Task: estimate the RPA, on RPBE's structures result for the (0001) surface of PrMg2Ni9 (R-3m).
Answer: adsorption energy of CO in the RPA -1.54 eV